Calculated properties

excess Ta atom in non-crystalline Si2N2O, total charge +3, EF halfway between the band edges, sample mean over cells with the metal at each cell's lowest-energy site
functional: PBEsol on r²SCAN geometries
remark: not checked against measurements; a learned potential made the glass; the guest binds to a flaw of the glass in some cells; this method may prefer other sites
solution energy (against bulk Ta): 4.55 eV
solution energy (against a free Ta atom): -4.39 eV

MgF2 (bulk) (P42/mnm), etch reaction MgF2(s) + en(g) → MgF2(en)(g) (en = ethylenediamine)
functional: r²SCAN+rVV10
overall reaction energy per atom removed: 2.22 eV

dissociation of adsorbed Si3H8 into adsorbed SiH3SiHSiH3 and adsorbed H on the Si-terminated (011) surface of IrSi (b < a < c setting) precovered with 5.1 F per nm², 1.57 nm² of surface per periodic cell
functional: harmonic transition-state theory on RPBE//rev-vdW-DF2
remark: an adsorbed state may be short-lived; it may split as it lands; the saddle is mainly another motion than the bond's breaking; the reactant is unbound in this method, so this means little
log10 of the forward rate constant in s⁻¹ (200 °C): 10.9
log10 of the forward rate constant in s⁻¹ (300 °C): 11.2
log10 of the forward rate constant in s⁻¹ (400 °C): 11.4

amorphous indium gallium zinc oxide with an atomic ratio of In:Ga:Zn = 4:2:3, H atom (neighbours Zn at 1.68 Å (which has 3 O), Zn at 1.70 Å (3 O); nearest O at 2.69 and 2.73 Å) at an O vacancy holding one H (charge 0; as H on metal; the missing O was bonded to 1 In, 1 Ga and 2 Zn; nearest metals Zn at 1.8 Å, Ga at 1.9 Å, Zn at 2.1 Å, In at 2.6 Å and Zn at 3.3 Å)
functional: DFT-r2SCAN
remark: not checked against measurements; a learned potential made the glass; it may ionize in a larger cell; this form is never the stable one in HSE06
isotropic ¹H hyperfine coupling: 100 MHz
principal ¹H hyperfine value (smallest in size): 98.0 MHz
principal ¹H hyperfine value (middle in size): 99.0 MHz
principal ¹H hyperfine value (largest in size): 104 MHz

one carbon atom introduced into the amorphous W64B20N16 structure, in one cell, at the highest saddle of the easiest endless path, with nearby atoms B 1.68, W 2.02, W 2.08, W 2.22, W 2.35 Å away, without zero-point energy
functional: DFT-r2SCAN
remark: not checked against measurements; a site's energy may be too low, if the glass itself settled; a most stable site has a host atom moved to another place, and a lower one may have been missed; for H in metallic glasses such barriers are mostly above the measured ones; a learned potential made the glass
activation energy of diffusion: 2.97 eV

hexagonal La2O3 (P-3m1), vanadium (V, which isn't a vacancy) on La's site, charge +2
functional: DFT-r2SCAN
remark: such values missed their lab check
initial-state O 1s binding-energy shift from the perfect crystal (mean over 3 atoms 1.7 Å from the defect's centre, the lower in value of 2 sorts there): 1.91 eV
initial-state O 1s binding-energy shift from the perfect crystal (one atom 1.7 Å from the defect's centre, the higher in value of 2 sorts there): 2.17 eV
initial-state O 1s binding-energy shift from the perfect crystal (mean over 3 atoms 3.6 Å from the defect's centre): -0.17 eV

all-amorphous SiO2-on-InGaZnO4 stack, Ga atom (bonded to 4 O at 1.84 to 1.97 Å; 2.0 Å from the defect's centre; 2.4 Å into the amorphous InGaZnO4 from the interface) at an O vacancy (charge +2; 2.2 Å into the amorphous InGaZnO4 from the interface) in a stack
functional: PBEsol ΔSCF on HSE06 geometries
remark: atoms' shifts narrowly missed their lab check; one small model of the interface; includes a wider rearrangement of the stack; an unsure alignment; the defect has rebonded away from its first site
core-level Ga 2p binding-energy shift (relative to the same atom without the defect): 0.25 eV
initial-state part of the Ga 2p shift (relative to the same atom without the defect): 0.30 eV
final-state (screening) part of the Ga 2p shift (relative to the same atom without the defect): -0.05 eV

hydrogen-terminated germanium (100)-(2×1) with one hydrogen atom at each end of every dimer, band of the C-C stretch of CH3 bonded to C (mixed with the rock of CH3 bonded to C; N-C stretch of CH2 bonded to C and N; the lower in wavenumber of 2 such; 3 modes per cell) at the reacting site after the step Ge-H* + Hf(NEtMe)4 → Ge-Hf(NEtMe)3* + HNEtMe, cell covering 1.3 square nanometres
functional: rev-vdW-DF2
remark: the product may have lower forms
harmonic wavenumber (intensity-weighted mean): 875 cm-1

Si3Ge (P-4m2) with Bi on 1.04% of the Si sites (3.8×10²⁰ cm⁻³), ordered alloy, periodic array of neutral dopants, site beside 2 Si and 2 Ge, at the undoped r2SCAN lattice, site symmetry mm2, no spin-orbit coupling
functional: DFT-r2SCAN
remark: not checked against measurements; another form is close in energy, and other methods may prefer it
band velocity relative to the undoped band's (corrected for the array's band folding, at the Fermi surface): 0.97
spectral weight kept by the unfolded band (at the Fermi surface): 93 %
share of the band on Bi (at the Fermi surface): 3.0 %
share of the band on the replaced atom before doping (at the Fermi surface): 0.7 %

(101) surface of α-cristobalite SiO2 with 4.9 Q³ silanols per nm², reaction O-Sn(NMe2)3* + H2S → O-Sn(NMe2)2(SH)* + HNMe2 (co-reactant's ligand exchange; following O-H* + Sn(NMe2)4 → O-Sn(NMe2)3* + HNMe2; the grafted Sn is bonded to one O of the surface), calculated in a cell of 1.63 square nanometers
functional: transition-state theory on r²SCAN+rVV10
remark: this method missed its lab check on barriers
log10 of the rate constant of crossing the barrier in s⁻¹ (from an intermediate, 300 °C): 10.5
log10 of the rate constant of crossing the barrier in s⁻¹ (from an intermediate, 400 °C): 10.8

[Zn(C2H8N2)3]²⁺ dissolved in water, octahedral, singlet, ligand bound by 6 amine N; ligand, in any protonation state: ethylenediamine
functional: B3LYP-D4/C-PCM with no outer waters
bond length from Zn to the ligand's amine N: 2.212 Å

gas-phase dissociation ZrCl2(OMe)2 → ZrCl2(OMe) + OCH3
functional: CCSD(T)//ωB97X-D3(BJ)
remark: not checked against measurements
bond dissociation energy at 0 K: 5.05 eV

otherwise H-covered Si(001)-2×1, band of the symmetric B-H stretch of BH2 bonded to two Si (one mode per cell) at the reacting site after the step BH3(g) → BH2* + H* (at neighbouring atoms of two dimers in one row (bare Si and bare Si)), 2.4 nm² cell
functional: rev-vdW-DF2
remark: not checked against measurements; the product may have lower forms
infrared intensity (per cell, field normal to the surface): 4.0 km/mol

isolated slab with 6 metal-atom layers built from bulk P42/nmc Hf0.5Zr0.5O2 in the (101) orientation, indexed with a 3.6 × 3.6 × 5.2 Å unit cell, Hf and Zr alternating plane by plane, unpassivated faces, 2 In at Hf sites plus 1 vacant O site per 45 Å² cell, dopants in the outermost cation layer
functional: r²SCAN on r²SCAN+rVV10 geometries
remark: not checked against measurements; includes the doped film's leaving its phase
solution energy (taking up bixbyite In2O3 and giving off monoclinic HfO2): -0.355 eV per In
change on doping in the vacuum-level step (face near the dopants minus far face): 1.86 eV

a-InGaO (In:Ga = 1:5), O atom (bonded to 3 Ga; 2.72 Å from the defect) at an O vacancy (charge +2; the missing O was bonded to 3 Ga; nearest metals Ga at 1.6 Å, Ga at 2.4 Å, Ga at 3.1 Å, In at 3.3 Å and Ga at 3.6 Å)
functional: DFT-r2SCAN
remark: not checked against measurements; a learned potential made the glass; includes a lasting rearrangement of the glass; without the cell's charged background, about 0.2 eV higher per unit of positive charge; with the core hole its sign may differ
initial-state O 1s binding-energy shift (relative to its element's mean in the defect-free film): 0.17 eV
initial-state O 1s binding-energy shift (relative to the same atom without the defect): -0.46 eV

all-amorphous Al2O3-on-SiO2 stack, Al atom (bonded to 4 O at 1.75 to 1.84 Å; 3.0 Å from the defect's centre; 5.4 Å into the amorphous Al2O3 from the interface) at an O vacancy (charge +2; 5.2 Å into the amorphous Al2O3 from the interface) in a stack
functional: HSE06 ΔSCF
remark: atoms' shifts narrowly missed their lab check; one small model of the interface; includes a wider rearrangement of the stack; the frozen core made Al's shifts 12% off in test molecules
core-level Al 2p binding-energy shift (relative to the mean line inside the amorphous Al2O3 without the defect): 0.89 eV

a Ge vacancy near the interface of HfO2/SiO2 on Si0.75Ge0.25(001) strained to Si, 4.5 Å into the Si0.75Ge0.25 from interface 4, the lower (001) face of Si0.75Ge0.25 against SiO2, at a site bonded to 1 Ge + 3 Si, Fermi level at the VBM of Si0.75Ge0.25, against Ge
functional: HISS
remark: one site in one model; a nearby site is lower; a lower state of another sort isn't counted; not converged with the cell's size; not checked against measurements
formation energy (charge +1): 3.99 eV
formation energy (charge -1): 5.02 eV
formation energy (charge -2): 5.93 eV

Zn on Hf's site near the interface of amorphous HfO2 on amorphous In3GaZn2O8, 0.9 Å into the amorphous HfO2 from interface 2, at a site bonded to 8 O
functional: DFT-HSE06
remark: one site in one model
net spin moment (charge state 0): 0.00 μB
length of the Zn atom's shortest bond, to O (charge state 0): 1.988 Å
intrinsic atomic orbital (IAO) charge of the Zn atom (charge state 0): 1.52 e

adsorbate-free RuAl(110), ordered monolayer of the carboxylic acid C13H26O2 (R-COOH → RCOO* + ½ H2, R = dodecyl), molecular coverage 5.32 nm⁻², 2 per periodic cell
functional: r²SCAN+rVV10 on rev-vdW-DF2 geometries
remark: not checked against measurements; r2SCAN+rVV10's magnetism here may be an artefact
reaction energy per molecule (from the uncoated surface and the gas, negative if favourable): -2.41 eV
work function of the uncoated surface: 4.81 eV

anion-doped polar o-HfO2 with 1.56% of the anion sites occupied by C and 1.56% of the O sites vacant as charge compensation, zero stress, Hf32CO62 supercell, homogeneous switching via Pbcm with O atoms crossing the cation planes
functional: HSE06 on r²SCAN+rVV10 geometries
theoretical band gap (at the transition state): 2.7 eV

Fe (No. 229), cleavage along a (100) plane doped with P at Fe sites, P areal density 3.22 nm⁻², i.e. 1 per 4 in-plane primitive cells, uncharged cell, interlayer spacing 1.39 Å at the cut
functional: DFT-PBEsol
rigid separation energy (at a rigid opening of 2.2 Å): 5.026 J/m²
rigid separation energy (rigidly separated, far apart): 5.684 J/m²

the reaction SiH3N(CH3)2* → N(CH3)2* + SiH3* on Si-terminated C54-TiSi2(111) precovered with 8.8 Si per nm², 1.36 nm² cell
functional: r²SCAN+rVV10//rev-vdW-DF2
remark: the same calculation in rev-vdW-DF2 missed its lab check on clean surfaces' barriers; it binds differently on the clean surface; the clean surface's value is doubtful
energy of the transition state less that on the clean surface, both relative to the gas: 0.34 eV

gaseous Ga(OEt), name: ethoxogallium
functional: binary-encounter-Bethe (BEB) theory on G0W0 levels//ωB97X-D3(BJ)
remark: not checked against measurements
electron-impact ionization rate coefficient (Maxwellian electrons, kT = 2 eV): 3.3e-16 m³/s
electron-impact ionization rate coefficient (Maxwellian electrons, kT = 3 eV): 2.5e-15 m³/s
electron-impact ionization rate coefficient (Maxwellian electrons, kT = 5 eV): 1.5e-14 m³/s
electron-impact ionization rate coefficient (Maxwellian electrons, kT = 10 eV): 7.7e-14 m³/s

substitutional Cl at the O site in a-InGaZnO with In:Ga:Zn = 4:1:1
functional: DFT-HSE06
remark: a learned potential made the glass; not checked against measurements; the sites that gave a value needn't be typical
standard deviation over sites of the reaction energy of filling the O vacancy (from ½Cl2, charge +2 when empty and +1 when filled, Fermi level at the conduction band minimum): 0.59 eV

amorphous Zn2SiO4, reaction Si-O + HCl → Si-Cl + H-O of one molecule with one Si-O bond, at one 1.61 Å bond picked as typical, with the attacked Si bonded to 4 O, and the leaving O to 1 Si and 2 Zn at angles of 108° and 143° to the bond
functional: rev-vdW-DF2 on r²SCAN+rVV10 geometries
remark: the same calculation in r2SCAN+rVV10 missed its lab check on reaction energies; a learned potential made the glass; other bonds change too; the search is unsure in glasses with a metal; the molecule falls apart with no barrier; the attacked bond doesn't fully break; includes a lasting rearrangement of the glass
reaction energy (from the free gas and the empty glass, negative if favourable): 1.12 eV

monoclinic HfO2 (No. 14), (N_{O}–Nb_{Hf}) defect complex, ground-state structure at each charge state q
functional: DD-r²SCAN
remark: the supercell may bias an open shell's anisotropy; not checked against measurements
lowest principal value of the elastic dipole (positive if it expands the crystal) (charge -1, Fermi level at the valence band top): -1.3 eV
middle principal value of the elastic dipole (positive if it expands the crystal) (charge -1, Fermi level at the valence band top): -0.7 eV
highest principal value of the elastic dipole (positive if it expands the crystal) (charge -1, Fermi level at the valence band top): 5.3 eV

aqueous-phase scission of the Si-O linkage by H3PO4 in the Si(CH3)(OH)2-OSiH3 cluster representing a low-κ SiCOH dielectric, 2 added explicit waters, c(etchant) = 1 mol/L, along the associative path
functional: r²SCAN-D4/SMD//B3LYP-D4
remark: this method missed its lab check; the change with temperature is unreliable
log10 of the Eyring rate per bond in s⁻¹ (80 °C, 1 mol/L of etchant): 0.7
log10 of the Eyring rate per bond in s⁻¹ (160 °C, 1 mol/L of etchant): 1.3

ordered Mg0.25Zn0.75Se (No. 215), Sr_{Mg}, ordered phase of the alloy
functional: DFT-r2SCAN
Bader charge of the Sr atom (defect charge 0): 1.49 e

amorphous In-Ga oxide (In:Ga = 1:1), O atom (bonded to 1 In and 2 Ga; 2.57 Å from the defect) at interstitial H (charge -1; as a hydroxyl; nearest metals Ga at 2.3 Å, Ga at 2.5 Å, In at 2.5 Å, In at 3.2 Å and In at 3.2 Å)
functional: HSE06 on r²SCAN geometries
remark: such values missed their lab check; a learned potential made the glass; metals trap two of the electrons, and in HSE06 such forms are almost never as stable as charge +1; includes a lasting rearrangement of the glass
quadrupole coupling C_Q of ¹⁷O: 5.14 MHz

Ge dangling bond bonded to two Si atoms and one Ge atom near the interface between SiO2 and fully relaxed Si0.5Ge0.5(001), 0.5 Å into the Si0.5Ge0.5 from interface 2, total charge 0, reaction: Ge• + HF → Ge-F + H
functional: DFT-r2SCAN
remark: one path at one site in one model; the released atom ends up bonded, not free; not checked against measurements
energy of the initial state relative to the neutral dangling bond alone and HF in the gas: -0.16 eV
energy of the transition state relative to the neutral dangling bond alone and HF in the gas: 0.93 eV
energy of the final state relative to the neutral dangling bond alone and HF in the gas: -0.28 eV

amorphous In-Ga-Zn oxide (In:Ga:Zn = 2:3:1), O atom (bonded to 1 In and 2 Ga; 3.09 Å from the defect) at an O vacancy (charge +2; the missing O was bonded to 1 In, 1 Ga and 1 Zn; nearest metals Zn at 1.7 Å, Ga at 1.9 Å, In at 2.3 Å, Ga at 3.5 Å and Ga at 3.8 Å)
functional: HSE06 on r²SCAN geometries
remark: such values missed their lab check; a learned potential made the glass
quadrupole coupling C_Q of ¹⁷O: 6.07 MHz

F-43m SiGe host with magnesium incorporated at 1.56% of the silicon lattice positions (3.7×10²⁰ cm⁻³), ordered-alloy model without spin-orbit coupling, periodic arrangement of neutral dopant atoms, undoped bulk r2SCAN cell dimensions
functional: TASK on r²SCAN geometries
remark: not checked against measurements; its carriers are neither clearly free nor bound; the valence band edge is ill-defined
shift on doping of the lowest level into which the valence band edge splits (minority spin): -0.341 eV
spectral weight of the lowest level into which the valence band edge splits (minority spin): 29 %
shift on doping of the second-lowest level into which the valence band edge splits (minority spin): 0.220 eV
spectral weight of the second-lowest level into which the valence band edge splits (minority spin): 69 %